| Compound | Symmetry | Case | observed | Functional | Result |
|---|---|---|---|---|---|
| La3PbN | Pm-3m | - | - | DFT (PBE) | density 7.81 g/cm^3; decomposition energy ΔE_d (compound minus competing phases) -104 meV/atom; cohesive energy (E_coh) 5.10 eV per atom; DOS(E_F) 0.68 per eV per atom |
| orthorhombic TlFe₂S₃ | Cmcm, No. 63 | - | TlFe2S3 (picotpaulite): density 5.23 g/cm³ | DFT (r2SCAN) | density 5.02 g/cm^3; decomposition energy ΔE_d (compound minus competing phases) -21 meV/atom |
| trigonal Co₃Si₂O₅(OH)₄ | P31m, No. 157 | - | - | r2SCAN+rVV10 | density 3.57 g/cm^3; decomposition energy ΔE_d (compound minus competing phases) 18 meV/atom; cohesive energy (E_coh) 5.08 eV per atom |
| rhombohedral Cs₂SnI₃Cl₃ | R3m, No. 160 | - | - | DFT (r2SCAN) | density 3.95 g/cm^3; decomposition energy ΔE_d (compound minus competing phases) 26 meV/atom; cohesive energy (E_coh) 2.78 eV per atom |
| rhombohedral NaZn₄Bi₃ | R3̄m, No. 166 | - | - | DFT (r2SCAN) | density 7.15 g/cm^3; decomposition energy ΔE_d (compound minus competing phases) 106 meV/atom; cohesive energy (E_coh) 1.74 eV per atom; DOS(E_F) 0.14 per eV per atom |
| SrN | Fm-3m | - | - | DFT (r2SCAN) | density 4.40 g/cm^3; decomposition energy ΔE_d (compound minus competing phases) 444 meV/atom; cohesive energy (E_coh) 3.53 eV per atom; DOS(E_F) 1.22 per eV per atom |
| triclinic K₂Fe₂F₁₃ | P1̄, No. 2 | - | - | DFT (r2SCAN) | density 2.95 g/cm^3; decomposition energy ΔE_d (compound minus competing phases) 47 meV/atom; cohesive energy (E_coh) 3.52 eV per atom |
| P3N3Cl3F3 | Cmc21 | - | - | r2SCAN+D4 | density 2.26 g/cm^3; decomposition energy ΔE_d (compound minus competing phases) 20 meV/atom |
| LiBaVO4 | P63 | - | - | r2SCAN+rVV10 | density 4.06 g/cm^3; decomposition energy ΔE_d (compound minus competing phases) 49 meV/atom; cohesive energy (E_coh) 5.79 eV per atom |
| tetragonal Sr₈NiSn | I4/mmm, No. 139 | without spin polarization | - | DFT (r2SCAN) | density 2.87 g/cm^3; cohesive energy (E_coh) 2.24 eV per atom; DOS(E_F) 1.379 per eV per atom |
| tetragonal MnWO₄ | I4₁md, No. 109 | - | MnWO4 (huebnerite, P2/c): density 7.23 g/cm³ (298 K) | r2SCAN+U | density 7.17 g/cm^3; decomposition energy ΔE_d (compound minus competing phases) 95 meV/atom |
| hexagonal TaIr₃B₂ | P6/mmm, No. 191 | - | - | DFT (PBE) | density 16.90 g/cm^3; decomposition energy ΔE_d (compound minus competing phases) 261 meV/atom; cohesive energy (E_coh) 7.34 eV per atom; DOS(E_F) 0.47 per eV per atom |
| cubic LaPt₄Cd | F4̄3m, No. 216 | - | - | DFT (r2SCAN) | density 15.17 g/cm^3; decomposition energy ΔE_d (compound minus competing phases) -68 meV/atom; cohesive energy (E_coh) 5.52 eV per atom; DOS(E_F) 0.37 per eV per atom |
| orthorhombic ReF₄ | Cmce, No. 64 | - | ReF4 (tetragonal): density 7.49 g/cm³ (298 K) | DFT (r2SCAN) | density 6.71 g/cm^3; decomposition energy ΔE_d (compound minus competing phases) 48 meV/atom; cohesive energy (E_coh) 4.36 eV per atom |
| YCo2B2 | I4/mmm | - | - | DFT (r2SCAN) | density 6.45 g/cm^3; decomposition energy ΔE_d (compound minus competing phases) -48 meV/atom; cohesive energy (E_coh) 5.72 eV per atom; DOS(E_F) 0.30 per eV per atom |
| hexagonal MnMo₂N₃ | P6₃/mmc, No. 194 | - | - | DFT (r2SCAN) | density 7.96 g/cm^3; cohesive energy (E_coh) 5.37 eV per atom; DOS(E_F) 0.24 per eV per atom |
| LiBrF4 | P-1 | - | - | DFT (r2SCAN) | density 2.95 g/cm^3; cohesive energy (E_coh) 2.73 eV per atom |
| Hf2Ni7Si5 | I4/mmm | - | - | DFT (r2SCAN) | density 8.63 g/cm^3; cohesive energy (E_coh) 5.52 eV per atom; DOS(E_F) 0.57 per eV per atom |
| hexagonal NaCdIn | P6̄m2, No. 187 | - | - | DFT (r2SCAN) | density 5.57 g/cm^3; decomposition energy ΔE_d (compound minus competing phases) 4 meV/atom; cohesive energy (E_coh) 1.70 eV per atom; DOS(E_F) 0.30 per eV per atom |
| orthorhombic LiNiVO₄ | Cmcm, No. 63 | - | LiNiVO4 (spinel, Fd-3m): density 4.328 g/cm³ (X-ray density) | r2SCAN+U | density 4.09 g/cm^3; decomposition energy ΔE_d (compound minus competing phases) 16 meV/atom |
| Ca2Pt9B6 | P6/mmm | - | - | DFT (r2SCAN) | density 12.37 g/cm^3; decomposition energy ΔE_d (compound minus competing phases) 83 meV/atom; cohesive energy (E_coh) 5.91 eV per atom; DOS(E_F) 0.23 per eV per atom |
| hexagonal Y₂CrRu₃ | P6₃/mmc, No. 194 | - | - | DFT (r2SCAN) | density 8.27 g/cm^3; decomposition energy ΔE_d (compound minus competing phases) 31 meV/atom; cohesive energy (E_coh) 5.34 eV per atom; DOS(E_F) 0.64 per eV per atom |
| Ta4W3Os2Cu | R-3m | - | - | DFT (PBE) | density 17.61 g/cm^3; cohesive energy (E_coh) 7.93 eV per atom; DOS(E_F) 0.42 per eV per atom |
| TlW2Cl7 | P42/mmc | - | - | r2SCAN+U+rVV10 | density 5.63 g/cm^3; decomposition energy ΔE_d (compound minus competing phases) 75 meV/atom |
| orthorhombic Hf₂Nb₇B₂C₉ | Cmmm, No. 65 | - | - | DFT (r2SCAN) | density 8.61 g/cm^3; decomposition energy ΔE_d (compound minus competing phases) 65 meV/atom; cohesive energy (E_coh) 7.60 eV per atom; DOS(E_F) 0.24 per eV per atom |
| monoclinic Li₂Fe₃MoO₈ | C2, No. 5 | - | - | r2SCAN+U | density 4.41 g/cm^3; decomposition energy ΔE_d (compound minus competing phases) 96 meV/atom |
| NaScSi2O6 | C2/c | - | - | DFT (r2SCAN) | density 3.21 g/cm^3; decomposition energy ΔE_d (compound minus competing phases) -41 meV/atom; cohesive energy (E_coh) 6.31 eV per atom |
| Zr2PtCu | Fm-3m | - | - | DFT (r2SCAN) | density 10.15 g/cm^3; DOS(E_F) 1.047 per eV per atom |
| rhombohedral LiMg₃ScO₅ | R3m, No. 160 | - | - | DFT (r2SCAN) | density 3.41 g/cm^3; decomposition energy ΔE_d (compound minus competing phases) 99 meV/atom; cohesive energy (E_coh) 5.48 eV per atom |
| LuScO3 | R3c | - | - | DFT (r2SCAN) | density 7.10 g/cm^3; decomposition energy ΔE_d (compound minus competing phases) 39 meV/atom; cohesive energy (E_coh) 7.20 eV per atom |
| triclinic NaPbVO₄ | P1̄, No. 2 | - | - | DFT (r2SCAN) | density 5.61 g/cm^3; decomposition energy ΔE_d (compound minus competing phases) -2 meV/atom; cohesive energy (E_coh) 5.04 eV per atom |
| cubic EuPd₃B | Pm3̄m, No. 221 | - | - | DFT (r2SCAN) | density 9.81 g/cm^3; cohesive energy (E_coh) 4.65 eV per atom; DOS(E_F) 1.06 per eV per atom |